First-principles data

Formula; Symmetry; System; Functional; Remark; Result
Ir(111) with a quarter monolayer of O adsorbed at fcc hollows in a (2×2) pattern; -; "O atom (in OS; bonded to S) of reacted SOCl2 (split into ClOS (on Ir and O) and Cl (on Ir)), adsorbed at an areal density of 0.98/nm²"; r²SCAN ΔSCF on r²SCAN+rVV10 geometries; "not checked against measurements; other products may be lower"; "ΔBE(O 1s) vs. O bonded to S in SOCl2(g) (adsorbate-free surface work function Φ added) -2.73 eV; O 1s BE shift, initial-state part (adsorbate-free surface WF added, reference: O bonded to S in gas-phase SOCl2) 0.13 eV; O 1s BE shift due to final-state effects, referenced to O bound to S in SOCl2 vapor (WF of the adsorbate-free surface added to the BE) -2.86 eV"
amorphous In-Ga oxide (In:Ga = 1:1); -; "O atom (neighbours Ga at 1.93 Å (which has 4 O), In at 2.12 Å (4 O), In at 2.18 Å (5 O), In at 2.42 Å (6 O); 2.65 Å from the defect) at an O vacancy with one H 4.3 Å away (charge -1; as H on metal; the missing O was bonded to 1 In and 2 Ga; the metals nearest to the vacant site are Ga at 1.6 Å, Ga at 1.7 Å, In at 1.8 Å, Ga at 2.7 Å and Ga at 4.2 Å)"; LAK ΔSCF on r²SCAN geometries; "not checked against measurements; a learned potential made the glass; metals trap two of the electrons, and in HSE06 such forms are almost never as stable as charge +1; without the cell's charged background, about 0.2 eV higher per unit of positive charge"; O 1s XPS binding energy shift vs. the mean over O atoms in the defect-free film 0.40 eV
hexagonal La2O3; P-3m1; Sr on La's site next to Zr on La's site, charge 0, atom: O with 1 Zr at 2.07 Å, 2 La at 2.38 Å and 1 Sr at 2.45 Å, 2.1 Å from the defect; PBEsol ΔSCF on r²SCAN geometries; such values missed their lab check; "oxygen 1s core-electron binding energy minus its value at the same site in the defect-free lattice 0.28 eV; O 1s BE shift referenced to the mean over O sites in the pristine host 0.41 eV"
SiO2 on Si(001); -; "O atom (bonded to 2 Si at 1.61 to 1.62 Å with an angle of 136°; 3.6 Å from the defect's centre; 0.3 Å into the Si from the interface) at B on Si's site with added H (charge 0; 3.5 Å into the Si from the interface) in a stack"; PBEsol ΔSCF on HSE06 geometries; "atoms' shifts narrowly missed their lab check; one small model of the interface; includes this model's interface dipole"; "O 1s XPS peak shift toward higher binding energy from the average position inside the amorphous SiO2 before the defect is introduced -0.90 eV; initial-state component of the O 1s binding-energy shift, referenced to the average peak position inside the pristine a-SiO2 0.03 eV; O 1s CLS, screening part (ref. mean line inside defect-free a-SiO2) -0.93 eV"
m-phase HfO2(001) on an amorphous SiO2 layer; -; "O atom (bonded to 2 Si at 1.60 to 1.61 Å with an angle of 138°; 5.3 Å from the defect's centre; 4.5 Å into the amorphous SiO2 from the interface) at an O vacancy (charge 0; 2.0 Å into the amorphous SiO2 from the interface) in a stack"; PBEsol ΔSCF on HSE06 geometries; "atoms' shifts narrowly missed their lab check; one small model of the interface; includes this model's interface dipole"; "shift in the oxygen 1s binding energy from its average in the interior of the monoclinic HfO2 in the structure without the defect 1.37 eV; initial-state binding-energy shift ΔE_init of O 1s w.r.t. the interior average of pristine monoclinic-phase HfO2 -0.28 eV; O 1s ΔBE, final-state part (ref. mean line inside defect-free m-HfO2) 1.65 eV"
W(110)-(2×1)-O (θ = 1/2, 3-fold hollow sites); -; "O atom (in ClMoO2; bonded to Mo, and to W of the surface) of reacted MoO2Cl2 (split into ClMoO2 (on W) and Cl (on W)), adsorbed at an areal density of 0.88/nm²"; RPBE ΔSCF on r²SCAN+rVV10 geometries; "not checked against measurements; other products may be lower"; ΔBE(O 1s) vs. O bonded to Mo in MoO2Cl2(g) (adsorbate-free surface work function Φ added) -2.95 eV
a-In-Ga-O (cation ratio In:Ga = 2:1); -; "O atom (neighbours Ga at 1.84 Å (which has 3 O), In at 2.09 Å (5 O), In at 2.13 Å (6 O); 3.39 Å from the defect) at an O vacancy holding one H (charge -1; as H on metal; the missing O was bonded to 2 In and 2 Ga; nearest metals In at 1.9 Å, Ga at 1.9 Å, Ga at 2.1 Å, In at 2.6 Å and Ga at 3.5 Å)"; r²SCAN ΔSCF; "not checked against measurements; a learned potential made the glass; metals trap two of the electrons, and in HSE06 such forms are almost never as stable as charge +1; without the cell's charged background, about 0.2 eV higher per unit of positive charge"; O 1s XPS binding energy shift vs. the mean over O atoms in the defect-free film -0.03 eV
a-In–Ga–Zn–O with cation ratio In:Ga:Zn = 3:2:1; -; "O atom (of a hydroxyl; neighbours Ga at 1.90 Å (which has 4 O), Zn at 2.00 Å (5 O); H at 1.000 Å; 1.0 Å from the defect) at interstitial H (charge +1; as a hydroxyl; nearest metals Ga at 2.2 Å, Ga at 2.4 Å, Zn at 2.5 Å, In at 3.0 Å and In at 3.0 Å)"; LAK ΔSCF on r²SCAN geometries; "a learned potential made the glass; without the cell's charged background, about 0.2 eV higher per unit of positive charge"; O 1s XPS binding energy shift vs. the mean over O atoms in the defect-free film 1.56 eV